Calculated properties

* C₄Cl₆ [C2/m]: HSE06+BSE E_b^exc of the direct-exciton ground state 2.412 eV, excitation energy of the lowest-lying bright excitonic state 3.997 eV, real part of the complex refractive index at 589 nm with excitonic effects 1.768
* PO2 [Im-3]: HSE06+BSE E_b^exc of the direct-exciton ground state 2.228 eV, excitation energy of the lowest-lying bright excitonic state 2.778 eV, strong optical absorption onset E_onset at 10 μm⁻¹ 3.875 eV, spectral reflectance at 589 nm 10.51 %, real part of the complex refractive index at 589 nm 1.959
* CH₃Br [P2₁/c]: HSE06+BSE E_b^exc of the direct-exciton ground state 2.042 eV, real part of the complex refractive index at 589 nm with excitonic effects 1.785
* Ruddlesden-Popper Ba₂ZrO₄, +2% uniaxial deformation along [001]: HSE06+BSE (remark: doubtful: the reference from which the result counts may be unsound) E_b^exc of the direct-exciton ground state 0.472 eV
* Hf₂ZrTiO₈ [C2/m]: G0W0+BSE E_b^exc of the direct-exciton ground state 0.585 eV, real part of the complex refractive index at 589 nm with excitonic effects 2.172
* ScInTa₂O₈ [P2]: HSE06+BSE E_b^exc of the direct-exciton ground state 0.669 eV, real part of the complex refractive index at 589 nm with excitonic effects 2.202
* KCN [Cc], at 1 GPa: HSE06+BSE E_b^exc of the direct-exciton ground state 2.807 eV, excitation energy of the lowest-lying bright excitonic state 4.087 eV, spectral reflectance at 589 nm 5.275 %, real part of the complex refractive index at 589 nm 1.596; vs measured: KCN (Fm-3m) at ambient pressure: refractive index 1.41 (single crystal, at 589 nm, 298 K)
* H₂TeAsF₅ [P2₁]: G0W0+BSE (remark: doubtful: the cells may differ in a second way, such as a distortion that only some of them made, so their differences needn't come from the stated change) E_b^exc of the direct-exciton ground state 1.967 eV, excitation energy of the lowest-lying bright excitonic state 4.902 eV, real part of the complex refractive index at 589 nm with excitonic effects 1.623
* LN-type zinc metatitanate: HSE06+BSE E_b^exc of the direct-exciton ground state 0.475 eV, excitation energy of the lowest-lying bright excitonic state 4.214 eV, real part of the complex refractive index at 589 nm with excitonic effects 2.440
* H₄ZnO₂F₂ [C2/m]: HSE06+BSE E_b^exc of the direct-exciton ground state 1.367 eV, excitation energy of the lowest-lying bright excitonic state 5.614 eV, real part of the complex refractive index at 589 nm with excitonic effects 1.558
* CFN [I4mm], at 4 GPa: HSE06+BSE E_b^exc of the direct-exciton ground state 3.762 eV, excitation energy of the lowest-lying bright excitonic state 5.316 eV, real part of the complex refractive index at 589 nm with excitonic effects 1.614
* Na₃ScCl₆ [R-3]: HSE06+BSE E_b^exc of the direct-exciton ground state 1.990 eV, excitation energy of the lowest-lying bright excitonic state 4.154 eV, real part of the complex refractive index at 589 nm with excitonic effects 1.850
* Na3AlF6 [I4/mmm]: HSE06+BSE E_b^exc of the direct-exciton ground state 1.973 eV, excitation energy of the lowest-lying bright excitonic state 5.982 eV, real part of the complex refractive index at 589 nm with excitonic effects 1.365; vs measured: Na3AlF6 (cryolite): refractive index 1.338 (at 589 nm, average over directions)
* Li₄HF₃ [Pm-3m], +1.5% uniaxial deformation along [111]: HSE06+BSE E_b^exc of the direct-exciton ground state 1.663 eV, excitation energy of the lowest-lying bright excitonic state 6.889 eV, real part of the complex refractive index at 589 nm with excitonic effects 1.597
* SeO2 [Pmc21], -1% biaxial strain in the (010) plane: HSE06+BSE E_b^exc of the direct-exciton ground state 1.271 eV, excitation energy of the lowest-lying bright excitonic state 4.286 eV, strong optical absorption onset E_onset at 10 μm⁻¹ 4.113 eV, spectral reflectance at 589 nm 13.21 %, real part of the complex refractive index at 589 nm 2.142; vs measured: unstrained SeO2 (P42/mbc): refractive index 1.76 (at 589 nm)
* TeSe₃O₈ [Pm], -1% uniaxial deformation along [010]: HSE06+BSE E_b^exc of the direct-exciton ground state 0.637 eV, excitation energy of the lowest-lying bright excitonic state 4.161 eV, strong optical absorption onset E_onset at 10 μm⁻¹ 4.008 eV, spectral reflectance at 589 nm 15.68 %, real part of the complex refractive index at 589 nm 2.311
* C₂H₆Zn [P2₁/c], at a pressure of 1 GPa: HSE06+BSE E_b^exc of the direct-exciton ground state 1.221 eV, excitation energy of the lowest-lying bright excitonic state 4.850 eV, real part of the complex refractive index at 589 nm with excitonic effects 1.923
* hafnium tungstate (HfW₂O₈) [P-3m1], +1% biaxial strain parallel to (0001): HSE06+BSE E_b^exc of the direct-exciton ground state 1.328 eV, excitation energy of the lowest-lying bright excitonic state 3.962 eV, real part of the complex refractive index at 589 nm with excitonic effects 2.044
* Ge₂H₁₂Al₂N₂ [P2₁/c]: HSE06+BSE E_b^exc of the direct-exciton ground state 0.852 eV, excitation energy of the lowest-lying bright excitonic state 3.621 eV, real part of the complex refractive index at 589 nm with excitonic effects 2.006
* CsBrF2 [R-3m], on the lattice of RbBrF2: HSE06+BSE E_b^exc of the direct-exciton ground state 3.703 eV, excitation energy of the lowest-lying bright excitonic state 3.364 eV
* Xe [Fm-3m]: HSE06+BSE E_b^exc of the direct-exciton ground state 1.573 eV, excitation energy of the lowest-lying bright excitonic state 5.810 eV, real part of the complex refractive index at 589 nm with excitonic effects 1.599; vs measured: Xe (solid, Fm-3m): exciton binding energy 1 eV (single crystal, n=1 Frenkel exciton), refractive index 1.49 (40 K)
* C₆H₂Cl₄ [P2₁/c]: HSE06+BSE E_b^exc of the direct-exciton ground state 1.446 eV, real part of the complex refractive index at 589 nm with excitonic effects 1.995
* alpha-cristobalite SiO2 [P41212], +4.5% shear strain between [001] and [100]: HSE06+BSE E_b^exc of the direct-exciton ground state 1.260 eV, real part of the complex refractive index at 589 nm with excitonic effects 1.525; vs measured: unstrained SiO2 (low-cristobalite, P41212): refractive index 1.487 (at 589 nm, 298 K, synthetic, mean index, white light, immersion); unstrained SiO2 (α-quartz, P3121): exciton binding energy 0.6 eV (single crystal, approximate, absorption edge minus first exciton peak)
* antiperovskite Li₃SeH: HSE06+BSE E_b^exc of the direct-exciton ground state 0.378 eV, excitation energy of the lowest-lying bright excitonic state 4.685 eV, real part of the complex refractive index at 589 nm with excitonic effects 2.608
* C₆H₅FN₂ [P-1], at a pressure of 4 GPa: HSE06+BSE E_b^exc of the direct-exciton ground state 1.645 eV, excitation energy of the lowest-lying bright excitonic state 3.185 eV, real part of the complex refractive index at 589 nm with excitonic effects 1.927
* strontium hydride fluoride (SrHF) [P4/nmm]: HSE06+BSE E_b^exc of the direct-exciton ground state 0.986 eV, real part of the complex refractive index at 589 nm with excitonic effects 1.800
* ScInPbCl₆ [P312]: HSE06+BSE E_b^exc of the direct-exciton ground state 0.846 eV, excitation energy of the lowest-lying bright excitonic state 3.543 eV, real part of the complex refractive index at 589 nm with excitonic effects 2.113
* manganese(II) perrhenate (MnRe₂O₈) [P-3m1]: HSE06+BSE (remark: not the ground state) E_b^exc of the direct-exciton ground state 1.285 eV, excitation energy of the lowest-lying bright excitonic state 2.779 eV, real part of the complex refractive index at 589 nm with excitonic effects 2.065
* cubic perovskite CsCdF3 [Pm-3m]: G0W0+BSE E_b^exc of the direct-exciton ground state 1.115 eV, excitation energy of the lowest-lying bright excitonic state 6.357 eV, strong optical absorption onset E_onset at 10 μm⁻¹ 6.151 eV, spectral reflectance at 589 nm 5.300 %, real part of the complex refractive index at 589 nm 1.598
* zirconium molybdate (ZrMo₂O₈) [P-3m1], at a pressure of 6 GPa: HSE06+BSE E_b^exc of the direct-exciton ground state 0.776 eV, excitation energy of the lowest-lying bright excitonic state 3.733 eV, real part of the complex refractive index at 589 nm with excitonic effects 2.374
* Br [Cmce]: G0W0+BSE E_b^exc of the direct-exciton ground state 0.724 eV
* gallium vanadate (GaVO₄) [Cmcm], ε = +1.5% along [100], all other strain components zero: HSE06+BSE E_b^exc of the direct-exciton ground state 1.124 eV, excitation energy of the lowest-lying bright excitonic state 3.910 eV, real part of the complex refractive index at 589 nm with excitonic effects 2.152